DFT results

r2SCAN+SOC predicts that Se substituting for Te in stannite Cu2HgSiTe4 in I-42m (1 in 16) (remark: doubtful: it includes the strain energy of another functional's geometry) has a substitutional energy of -0.3 eV.
r²SCAN gives a neutral Ga vacancy in Fe2GaAl in Fm-3m (32-atom cell) (remark: doubtful) a net μ<sub>spin</sub> per cell of 34.74 μ_B.
PBEsol gives the (110) Fr<sub>2</sub>Se<sub>3</sub> surface in Cmc2<sub>1</sub> (film 19.5 angstroms in thickness) an electron affinity of 2.9 eV.
PBEsol predicts that CoAgCu in C2/m has a computed band gap of 0.0 eV.